Computed values

[PBEsol ΔSCF on r²SCAN+rVV10 geometries] α-cristobalite SiO2(101) with 4.9 single silanols per nm², N atom (in a molecule with no bond to the surface; bonded to 2 C and Si; accepting an H bond from O) of intact adsorbed SiMe3(NMe2), coverage 0.61 per nm² (remark: its lab check passed, but had no case like this): binding energy Eb of the nitrogen 1s level with respect to the vacuum level of the surface without adsorbates (calibrated to one measured line) = 404.49 eV
[r²SCAN ΔSCF on r²SCAN+rVV10 geometries] NH₂- and NH-covered beta-phase Si₃N₄(0001) (6.0 and 6.0 per nm², respectively), N atom (in C3H12HfN3; bonded to 2 H and Hf; one of 2 alike) of the adsorbed product of the step N-Hf(NH2)(NEtMe)2* + NH3 → N-Hf(NH2)2(NEtMe)* + HNEtMe (earlier: Hf(NEtMe)4 binds at N-H and loses NEtMe as HNEtMe, then NH3 replaces the grafted group's NEtMe with NH2, releasing HNEtMe), coverage 0.67 per nm² (remark: its lab check passed, but had no case like this; the product may have lower forms): binding energy Eb of the nitrogen 1s level with respect to the vacuum level of the surface without adsorbates (calibrated to one measured line) = 401.33 eV, nitrogen 1s core-electron binding energy shift (ΔCEBE) from the same level in the substrate = 0.91 eV, initial-state contribution to the N 1s core-level shift relative to the substrate peak = 0.04 eV, final-state term of ΔEB(N 1s) relative to the substrate peak = 0.87 eV
[PBEsol ΔSCF on r²SCAN+rVV10 geometries] amorphous Al2O3 with 7.2 F per nm², N atom (bonded to H and 2 C, and to Al of the surface) of intact adsorbed HNMe2, coverage 0.90 per nm² (remark: its lab check passed, but had no case like this; one small patch, and a learned potential made the glass; the surface is metastable, as it has a lower form): binding energy Eb of the nitrogen 1s level with respect to the vacuum level of the surface without adsorbates (calibrated to one measured line) = 407.27 eV
[r²SCAN ΔSCF on r²SCAN+rVV10 geometries] hydroxylated monoclinic HfO2(-111), with 2.3 terminal OH and 2.3 bridging OH per nm², N atom (in C2H7N, which has no bond to the surface; bonded to H and 2 C) of reacted Hf(NMe2)4 (split into C6H18HfN3 (on Hf and O) and C2H7N (with H from the slab, with no bond to the surface)), coverage 0.76 per nm² (remark: its lab check passed, but had no case like this; other products may be lower): binding energy Eb of the nitrogen 1s level with respect to the vacuum level of the surface without adsorbates (calibrated to one measured line) = 404.12 eV
[r²SCAN ΔSCF on r²SCAN+rVV10 geometries] bare Ru(0001) slab, N atom (in C8H24N4Ta; bonded to 2 C and Ta, and to Ru of the surface; N-C 1.46 to 1.47 Å, N-Ta 2.08 Å, N-surface Ru 2.25 Å) of reacted Ta(NMe2)5 (split into C8H24N4Ta (on Ru) and C2H6N (on Ru)), coverage 0.99 per nm² (remark: its lab check passed, but had no case like this; other products may be lower): N 1s core-level binding energy relative to EF (calibrated against one experimental peak) = 398.93 eV
[r²SCAN ΔSCF on r²SCAN+rVV10 geometries] distorted form of the adsorbate-free c-TaN(100) surface, surface N atom (bonded to H and Ta; 1.7 Å above the adsorbate-free surface's top heavy atom) beside reacted H2O (split into OH (on Ta) and H (on N)), coverage 0.65 per nm² (remark: its lab check passed, but had no case like this; the thin slab distorts; the surface is metastable, as it has a lower form; the slab is probably too thin, so it may be 0.4 eV off; other products may be lower): N 1s core-level binding energy relative to EF (calibrated against one experimental peak) = 396.89 eV, nitrogen 1s core-electron binding energy shift (ΔCEBE) from the same level in the substrate = -1.53 eV, initial-state contribution to the N 1s core-level shift relative to the substrate peak = -2.15 eV, final-state term of ΔEB(N 1s) relative to the substrate peak = 0.62 eV
[r²SCAN ΔSCF on r²SCAN+rVV10 geometries] clean Si(100)-p(2×2) surface with asymmetric dimers, N atom (bonded to 2 C and Sn; N-C 1.45 Å, N-Sn 2.04 Å) of intact adsorbed Sn(NMe2)4, coverage 0.85 per nm² (remark: its lab check passed, but had no case like this; at best metastable, as a reacted form is lower): binding energy Eb of the nitrogen 1s level with respect to the vacuum level of the surface without adsorbates (calibrated to one measured line) = 403.18 eV